Calculated properties

According to HSE06 on r2SCAN+rVV10 geometries, a free-standing (001) slab of polar orthorhombic (Pca21) HfO2 with 3 cation layers (polarization along c, 1 F⁻ adsorbed on the positive surface and 1 O replaced by F on the negative surface per 26 Å² cell) (remark: this method missed its lab check; the k-mesh can miss a band edge) has an ionization energy from the bulk VBM at the positive polar surface of 7.63 eV and an ionization energy (IE) from the bulk VBM at the face with negative polarization charge of 9.05 eV.

At the HSE06 on r2SCAN+rVV10 geometries level, an unsupported 8-cation-layer Hf0.5Zr0.5O2 (-101) slab cleaved from the monoclinic P21/c phase (ordered in alternate Hf and Zr planes, both in-plane lattice constants strained by -3%, zero adsorbate coverage) (remark: this method missed its lab check; the k-mesh can miss a band edge) shows a depth of the bulk valence band maximum below the average of the two surface vacuum levels of 7.56 eV.

According to one-shot HSE06 on r2SCAN+rVV10 orbitals and geometries, a free-standing (001) film of 6 cation layers cut from polar orthorhombic (Pca21) ZrO2 (polar axis c, with 1 × (NH2⁻ added on the positive face and H⁺ added on the negative face) per 27 Å² cell) (remark: this method missed its lab check; sensitive to the arrangement of H; the k-mesh can miss a band edge) has an ionization energy from the bulk VBM at the positive polar surface of 6.23 eV and an ionization energy (IE) from the bulk VBM at the face with negative polarization charge of 7.57 eV.